Calculations on the band of the skeletal bend at S bonded to C and three Mo (mixed with the Mo-S stretch of S bonded to C and three Mo; skeletal bend at Mo bonded to 10 Mo and S; one mode per cell) at the reacting site after the step EtSH → SEt* + H* (EtSH dissociates at a bond to H) on uncovered (110) face of molybdenum (1.1 nm² cell) with r²SCAN+rVV10 (remark: the product may have lower forms) yield a share of the named motion in the band of 26 %.
Calculations on O-atom loss on electron ionization of gaseous Ir(O)H$_{2}$ (products: IrH$_{2}$⁺ + O + 2 e⁻) with CCSD(T)//ωB97X-D3(BJ) (remark: not checked against measurements; a large triples correction) yield a thermochemical threshold energy at 0 K of 13.29 eV.
Calculations on the gas-phase reaction HfI4 + Si(NH2)(OSiH3)3 → Hf(NH2)I3 + SiI(OSiH3)3 (second reactant: a molecular model of an amino group on oxide; surface modeled: silicon oxynitride) with transition-state theory with Eckart tunneling on PW6B95-D3(BJ)//ωB97X-D3(BJ) (remark: not checked against measurements; the pair has a much lower bound form, so the molecule may stay on the site instead; another of the model's groups binds in the highest saddle, which may lie too low) yield a log10 of the rate constant in cm³ molecule⁻¹ s⁻¹ (100 °C, high-pressure limit) of -19.0, a log10 of the rate constant in cm³ molecule⁻¹ s⁻¹ (200 °C, high-pressure limit) of -18.8, a log10 of the rate constant in cm³ molecule⁻¹ s⁻¹ (300 °C, high-pressure limit) of -18.6 and a log10 of the rate constant in cm³ molecule⁻¹ s⁻¹ (400 °C, high-pressure limit) of -18.4.
Calculations on the reaction GeCl2(g) → GeCl2* (addition to dangling bonds; the Ge atom bridges the two sites) at the two atoms of one dimer (bare Ge and bare Ge) on clean Ge(001)-2×1 (2.56 nm² cell) with RPBE//r²SCAN+rVV10 (remark: not checked against measurements; one of the step's bonds has already formed) yield an adsorption energy before reaction (negative if bound) of -0.02 eV.
With ωB97M-V//r²SCAN+rVV10, we obtain for H2 adsorbed on a full inhibitor layer of aniline (bound by aniline + OH* → C6H6N* + H2O; 4.2 per nm²) on amorphous HfO$_{2}$ with 6.7×10¹⁴ OH/cm² (1.19 nm² cell) (remark: r2SCAN+rVV10 missed its lab check on layers' densities and losses; one patch of a glass that a learned potential made) a molecular adsorption energy (negative if bound) of -0.12 eV.
With rev-vdW-DF2, we obtain for Mo_2 cluster supported on a WS$_{2}$ monolayer (unreacted with the surface) (remark: the same calculation in r2SCAN+rVV10 missed its lab check) an energy of the heaped or upright form less the flat-lying form of 0.28 eV.
Calculations on an O atom (bonded to 2 In and 2 Zn at 1.99 to 2.29 Å) in amorphous In-Ga-Zn oxide (In:Ga:Zn = 5:1:3) (defect-free, quenched sample 3) with HSE06 on r²SCAN geometries (remark: such values missed their lab check; a learned potential made the glass) yield a quadrupole coupling C_Q of ¹⁷O of 2.35 MHz.
Calculations on the gas-phase dissociation InMe3(NH3) → InMe3 + NH3 with r²SCAN-D4//ωB97X-D3(BJ) (remark: not checked against measurements) yield a bond dissociation energy at 0 K of 0.65 eV.
With r2SCAN, we obtain for vacancy-compensated Er-doped Hf$_{0.5}$Zr$_{0.5}$O$_{2}$ (monoclinic, P21/c) with 6.25% Er on cation sites and 1.56% vacancies on O sites (stress-free, one quasi-random Hf15Zr15Er2O63 cell) (remark: not checked against measurements) an energy relative to the polar Pca21 phase of -47.2 meV per formula unit.
Calculations on the reaction GaCl2* + F* + SiCl4(g) → GaCl3* + SiFCl3(g) at a top Ga atom (originally bonded to 6 F) on GaF3(01-12) at its sixfold site (2.01 nm² cell) with rev-vdW-DF2//r²SCAN+rVV10 (remark: not checked against measurements; a state may be metastable) yield a reaction energy of the ligand's uptake of 0.02 eV.
Calculations on Li2MgIn (space group Fm-3m) with r2SCAN (remark: not checked against measurements) yield a ballistic conductance per area (across the (001) plane) of 0.619 ×10¹⁵ S/m², a ballistic conductance per area (across the (110) plane) of 0.642 ×10¹⁵ S/m², a ballistic conductance per area (across the (111) plane) of 0.665 ×10¹⁵ S/m² and a ballistic conductance per area (mean over all planes) of 0.644 ×10¹⁵ S/m².
Calculations on the etch step (*Si)3SiH + HF(g) → (*Si)3SiF + H2(g) (HF replacing H) on mono-H-terminated Si(111), one H per top-layer Si (1.15 nm² cell) with RPBE//r²SCAN+rVV10 (remark: r2SCAN+rVV10 missed its lab check on barriers) yield an activation barrier (from the adsorbed state) of 1.44 eV, a transition-state energy (relative to the separated reactants) of 1.46 eV and a reverse barrier (from the adsorbed products) of 2.31 eV.
Calculations on the fourth transition state in the aqueous cleavage of the Si-N bond of Si(NH2)3-NHSiH3 (a cluster model of silicon nitride) by water (helped by F⁻) (3 further explicit waters, etchant at 1 mol/L, associative path; at this point: Si-N breaks) with B3LYP-D4/C-PCM yield a Si-N distance (bond to the leaving group) of 2.409 Å and a magnitude of the imaginary frequency of 134 cm-1.
Calculations on the I⁻ + SiOI⁺ ion-pair channel of gas-phase SiOI$_{2}$ under electron impact with ωB97M-V//ωB97X-D3(BJ) (remark: not checked against measurements) yield a thermochemical threshold energy at 0 K of 8.40 eV.
With rev-vdW-DF2, we obtain for S substituting for Se in free-standing monolayer GaSe a most stable charge with Fermi level in mid gap of 0.00 e.
Calculations on gaseous InH(NH3)⁺ (doublet, cation of: amminehydridoindium) with ωB97X-D3(BJ) yield a zero-point energy of 1.163 eV, a lowest harmonic wavenumber of 30 cm-1 and a highest harmonic wavenumber of 3575 cm-1.